[PBE0-D3(BJ)//ωB97X-D3(BJ)] loss of Cl⁻ from TaF4Cl on gas-phase electron attachment to leave neutral TaF4 (remark: not checked against measurements): thermodynamic energy threshold E_thr at 0 K = 0.73 eV
[ωB97M-V//ωB97X-D3(BJ)] gas-phase DI process e⁻ + HfCl3(NH2) → 2e⁻ + HfCl3⁺ + NH2 (remark: not checked against measurements): thermodynamic energy threshold E_thr at 0 K = 12.44 eV
[PBE0-D3(BJ)//ωB97X-D3(BJ)] gas-phase CO⁺ formation via e⁻ + FeH2(CO) → FeH2 + CO⁺ + 2e⁻ (remark: not checked against measurements; a ground state's spin is unsure): thermodynamic energy threshold E_thr at 0 K = 14.49 eV
[CCSD(T)//ωB97X-D3(BJ)] process HfFCl3(g) + e⁻ → HfCl3(g) + F⁺(g) + 2e⁻ (remark: not checked against measurements): thermodynamic energy threshold E_thr at 0 K = 24.19 eV
[ωB97M-V//ωB97X-D3(BJ)] loss of O⁻ from YO(OH) on gas-phase electron attachment to leave neutral Y(OH) (remark: not checked against measurements): thermodynamic energy threshold E_thr at 0 K = 4.53 eV
[r2SCAN-D4//ωB97X-D3(BJ)] gas-phase dissociative electron attachment e⁻ + Si(tBu)F2 → SiF2⁻ + tBu (remark: not checked against measurements): thermodynamic energy threshold E_thr at 0 K = 0.97 eV
[PBE0-D3(BJ)//ωB97X-D3(BJ)] gas-phase dissociative electron attachment e⁻ + WCl5(NEtMe) → WCl5⁻ + NEtMe (remark: not checked against measurements): thermodynamic energy threshold E_thr at 0 K = -1.20 eV
[B2GP-PLYP-D3(BJ)//ωB97X-D3(BJ)] gas-phase DEA channel Mg(CF3)Cl + e⁻ → MgCl⁻ + CF3 (remark: not checked against measurements): thermodynamic energy threshold E_thr at 0 K = 1.21 eV